Simulation summary

r²SCAN predicts that a Ga atom (bonded to 4 O; 3.02 Å from the defect) at interstitial H (charge -1; as H on metal; nearest metals Ga at 1.7 Å, Zn at 1.7 Å, Ga at 2.5 Å, Zn at 2.7 Å and Ga at 3.0 Å) in amorphous phase of In-Ga-Zn-O with 1:2:1 cation stoichiometry (remark: such values missed their lab check; a learned potential made the glass; usually not the lowest form at this charge; includes a lasting rearrangement of the glass) has a quadrupole coupling C_Q of ⁷¹Ga of -22.3 MHz and a field-gradient asymmetry η of 0.85.
r²SCAN predicts that an O vacancy near the interface of amorphous HfO2 on amorphous InGaZn4O7 (1.8 Å into the amorphous HfO2 from interface 2, total charge +1, reaction: H in the O vacancy → the vacancy + H on a nearby anion) (remark: one path at one site in one model; the products have a lower arrangement; not checked against measurements) has a reaction energy (final less initial state) of -0.36 eV.
r2SCAN-D4/SMD//B3LYP-D4 with 12 explicit outer waters gives the aqueous equilibrium [Ru(H2O)6]³⁺ + C6H5O7³⁻ ⇌ [Ru(C6H5O7)(H2O)3] + 3 H2O (ligand, in any protonation state: citrate) (remark: the same calculation in ωB97M-V/SMD missed its lab check; the method's mean absolute error on like measurements is 1.9 log units) a log10 of the binding constant at 25 °C of 23.5.
HSE06 predicts that an interstitial C atom in CuAu-ordered GaAlAs2 in P-4m2 (atomically ordered alloy) (remark: a lower state may be missing; a charge may not be stable; this method missed its lab check) has a transition level above valence band (0/-1) of 1.22 eV, a transition level below conduction band (0/-1) of 0.62 eV, a transition level above valence band (-1/-2) of 1.45 eV and a transition level below conduction band (-1/-2) of 0.39 eV.
r2SCAN with semicore states gives an O atom (bonded to 1 Ga and 3 Zn at 1.85 to 2.43 Å) in a-InGaZnO4 at a low density of 5.24 g/cm³ (pristine structure from quench run 3) (remark: such values missed their lab check; a learned potential made the glass) a quadrupole coupling C_Q of ¹⁷O of 4.12 MHz.
PBEsol (partly with r2SCAN force constants) + T-matrix and Boltzmann transport gives Si on Ga's site in zinc-blende GaP in F-43m (charge +1, no free-carrier scattering, 1e20 defects/cm³) (remark: the same calculation in r2SCAN missed its lab check on dopants that give free carriers) a lattice thermal conductivity at 300 K (with only the defect's mass change) of 72.4 W/(m K).
HSE06 predicts that Zr on Si's site in α-quartz SiO2 in P3221 (net spin 0 μB at charge 0 and 1 μB at charge -1) (remark: the same atoms are lower as another defect) has a mass-weighted displacement ΔQ between the charge states (0/-1) of 4.61 amu^½ Å and a largest displacement of an atom between the charge states (0/-1) of 0.52 Å.
PBEsol ΔSCF on r2SCAN+rVV10 geometries gives a C atom (bonded to 2 C and N) of intact adsorbed aniline on clean m-HfO2(-111) (at a coverage of 0.76/nm²) (remark: not checked against measurements) a core-level C 1s binding-energy shift (relative to C bonded to N and 2 C in gaseous aniline) of -0.09 eV.
r2SCAN (VASP) predicts that Ru substituting for Sc at the (111) antiphase boundary in Al3Sc in Pm-3m (R = 1/2[1-10]) (remark: not checked against measurements; the reference site may not be converged; a lower structure may be missing) has a segregation energy (on the site nearest the fault plane, negative if bound) of -1.000 eV and a change in the fault energy per 1% of sites (of the Sc sites, estimated for a dilute random solution) of -11.8 mJ/m².
r²SCAN gives an O atom (bonded to 3 In and 1 Zn; 3.39 Å from the defect) at an O vacancy holding one H (charge +1; as H on metal; the missing O was bonded to 3 In; nearest metals In at 1.9 Å, In at 2.2 Å, In at 2.8 Å, In at 3.3 Å and In at 3.6 Å) in amorphous phase of In-Ga-Zn-O with 10:1:1 cation stoichiometry (remark: such values missed their lab check; a learned potential made the glass) a quadrupole coupling C_Q of ¹⁷O of 3.62 MHz and a field-gradient asymmetry η of 0.41.
RPBE//rev-vdW-DF2 predicts that the reaction CH3CH2C(O)CHCCHC* + O* → CH3CH2C(O)CHCCC* + OH* on Ir(211) (remark: not checked against measurements) has a reaction energy (each species adsorbed separately) of 0.29 eV.
transition-state theory on r2SCAN+rVV10 gives the reaction N-H* + Ru(EtCp)(dmpd) → N-Ru(dmpd)* + EtCpH (Ru(EtCp)(dmpd) = (2,4-dimethylpentadienyl)(ethylcyclopentadienyl)ruthenium) at a full inhibitor layer of acetylacetone (enol) (bound by Hacac + NH2* → C5H7O2* + NH3; 3.4 per nm²) on non-crystalline Si3N4 with 4.3 surface NH2 and 4.3 surface NH per square nanometer (1.16 nm² periodic slab, gas held at 10 Pa) (remark: not checked against measurements; from a constrained structure, not a true saddle; its edge-sharing tetrahedra may be unusually reactive; one patch of a glass that a learned potential made; the final products' energy is unknown; the slab has a lower form; with estimated vibrations) a log10 of the net rate per site in s⁻¹, ignoring competing reactions (150 °C) of -106.3, a log10 of the net rate per site in s⁻¹, ignoring competing reactions (250 °C) of -86.5 and a log10 of the net rate per site in s⁻¹, ignoring competing reactions (350 °C) of -73.0.
optB88-vdW//rev-vdW-DF2 predicts that RhO(CH2CHCH2)(ads) → Rh(CH2CHCH2)(ads) + O(ads) on the Rh(111) surface (remark: the same calculation in rev-vdW-DF2 missed its lab check) has an activation barrier from the adsorbed reactant of 0.15 eV.
ωB97M-V//ωB97X-D3(BJ) predicts that the gas-phase dissociation TeMe(SMe)⁺ → Te(SMe) + CH3⁺ (remark: not checked against measurements) has a dissociation energy at 0 K of 4.21 eV.
r²SCAN gives Zr on the B site in c-BN a Bader charge of the Zr atom (defect charge +1) of 2.26 e and a Bader charge of the Zr atom (defect charge 0) of 1.88 e.
ωB97X-D3(BJ) predicts that gaseous SiCl2(py) (name: dichloro(pyridine)silicon) has a Si-Cl distance (center to ligand) of 2.136 Å, a Si-N distance of 2.012 Å, a Cl-Si-Cl angle of 99 degrees and a Cl-Si-N angle of 92 degrees.